Computed values

Q: What does HSE06, as a correction to r²SCAN+rVV10 give for the (010) face of Li₂NbOF₅ (Cm) (atoms: as cut, against: InP)?
A: The ionisation energy calculated with HSE06 is 8.53 eV and the EA (HSE06) is 2.43 eV.

Task: estimate the r²SCANh result for Ca16HfGe15O48 (P-1).
Answer: density ρ 5.34 g cm⁻³ and formation energy with respect to competing phases 64 meV/atom

Task: estimate the G₀W₀@r²SCAN (with r²SCAN's spin-orbit coupling added) result for ZrW₂O₈ (P3̄m1).
Answer: calculated minimum direct band gap (G0W0+SOC) 5.64 eV and calculated energy difference between the lowest direct and fundamental quasiparticle gaps (G₀W₀ including spin–orbit coupling) 0.00 eV

Q: What does a constant relaxation time in r²SCAN with spin-orbit coupling give for In2GeS (I-42d) (temperature: 300, doping: 20)?
A: The Seebeck coefficient at 300 K and a hole concentration of 10²⁰ cm⁻³ in the constant relaxation time approximation is 246 μV/K.

Q: What does PET-MAD give for Ni₂B (I4/mcm) (temperature: 1600)?
A: The spread in axial thermal expansivity (largest minus smallest) from 300 to 1600 K, by molecular dynamics with a foundation-model potential is 6.8 ppm/K.

Q: What does r²SCAN give for the (010) face of Ta₂Si (Fddd)?
A: The vacuum work function is 4.0 eV.

Q: What does the study of doping limits (r²SCAN+rVV10, against HSE06's band edges) give for Sb₂SiSe₄ (R3m)?
A: The upper limit of the Fermi level under n-type doping, measured down from the CBM is 1.87 eV and the lowest Fermi level attainable by p-type doping, referenced to the VBM is 1.03 eV.

Q: What does r²SCAN+rVV10 give for interstitial Cd in Sc3SbTe3 (I4132)?
A: The interstitial cadmium binding energy is -0.61 eV, the relaxation volume of one Cd interstitial is 12.0 Å³ and the total magnetic moment of the cell with one extra Cd atom relative to the pristine cell is 0.00 Bohr magnetons.